Task: estimate the r2SCAN+rVV10 result for chalcopyrite lithium aluminum ditelluride.
Answer: lattice thermal conductivity in its best direction at 300 K by the Boltzmann equation in r2SCAN 7.56 W/(m K)

Q: What does r²SCAN give for MgZn2Se3 [Cc, monoclinic]?
A: The lattice thermal conductivity in its best direction at 300 K by the Boltzmann equation in r2SCAN is 12.26 W/(m K).

Task: estimate the r²SCAN result for Sc2OSe2 [Pnma, orthorhombic] (temperature: 300).
Answer: lattice thermal conductivity in its best direction at 300 K by the Boltzmann equation in r2SCAN 6.21 W/(m K), mean lattice thermal conductivity with one isotope of each element at 300 K by the Boltzmann equation in r2SCAN 3.62 W/(m K), share of the heat-carrying phonons' scattering that is by four-phonon collisions at 300 K by the Boltzmann equation in r2SCAN 6.6 %, free path beyond which half of the heat is carried at 300 K by the Boltzmann equation in r2SCAN 15.5 nm, lattice thermal conductivity along a at 300 K by the Boltzmann equation in r2SCAN 1.86 W/(m K) and lattice thermal conductivity along b at 300 K by the Boltzmann equation in r2SCAN 6.21 W/(m K)

Task: estimate the r²SCAN result for SrZn2O3 [Cmc2_1, orthorhombic] (temperature: 300).
Answer: lattice thermal conductivity in its best direction at 300 K by the Boltzmann equation in r2SCAN 5.21 W/(m K), mean lattice thermal conductivity with one isotope of each element at 300 K by the Boltzmann equation in r2SCAN 4.46 W/(m K), share of the heat-carrying phonons' scattering that is by four-phonon collisions at 300 K by the Boltzmann equation in r2SCAN 7.5 %, free path beyond which half of the heat is carried at 300 K by the Boltzmann equation in r2SCAN 13.9 nm, lattice thermal conductivity along a at 300 K by the Boltzmann equation in r2SCAN 3.48 W/(m K) and lattice thermal conductivity along b at 300 K by the Boltzmann equation in r2SCAN 4.53 W/(m K)

Task: estimate the r²SCAN result for CaSc4Ge3O13 [P6_3, hexagonal].
Answer: lattice thermal conductivity in its best direction at 300 K by the Boltzmann equation in r2SCAN 3.47 W/(m K)

Task: estimate the r²SCAN result for Zn3Ti2O7 [Cmc21].
Answer: lattice thermal conductivity in its best direction at 300 K by the Boltzmann equation in r2SCAN 3.03 W/(m K)

Task: estimate the r²SCAN result for K3AuS2 [R-3c, rhombohedral].
Answer: lattice thermal conductivity in its best direction at 300 K by the Boltzmann equation in r2SCAN 1.96 W/(m K) and rise in the lattice thermal conductivity in r2SCAN at 300 K with one isotope of each element 0.4 %

Task: estimate the r2SCAN+rVV10 result for beta-cadmium diphosphide.
Answer: lattice thermal conductivity in its best direction at 300 K by the Boltzmann equation in r2SCAN 8.43 W/(m K)

Task: estimate the r2SCAN+rVV10 result for AgMgGaTe3 [C222_1, orthorhombic] (temperature: 300).
Answer: lattice thermal conductivity in its best direction at 300 K by the Boltzmann equation in r2SCAN 2.03 W/(m K), mean lattice thermal conductivity with one isotope of each element at 300 K by the Boltzmann equation in r2SCAN 1.81 W/(m K), share of the heat-carrying phonons' scattering that is by four-phonon collisions in r2SCAN with dispersion forces at 300 K 22.9 %, free path beyond which half of the heat is carried at 300 K by the Boltzmann equation in r2SCAN 75.0 nm, lattice thermal conductivity along a at 300 K by the Boltzmann equation in r2SCAN 1.92 W/(m K) and lattice thermal conductivity along b at 300 K by the Boltzmann equation in r2SCAN 1.44 W/(m K)

Q: What does r²SCAN give for ErSc(BO3)2 [R-3]?
A: The lattice thermal conductivity in its best direction at 300 K by the Boltzmann equation in r2SCAN is 8.56 W/(m K).

Task: estimate the r²SCAN result for Cu2ZnGeSeS3 [Cm].
Answer: lattice thermal conductivity in its best direction at 300 K by the Boltzmann equation in r2SCAN 7.85 W/(m K)

Q: What does r²SCAN give for scandium dioxide [C2/m, monoclinic]?
A: The lattice thermal conductivity in its best direction at 300 K by the Boltzmann equation in r2SCAN is 26.30 W/(m K).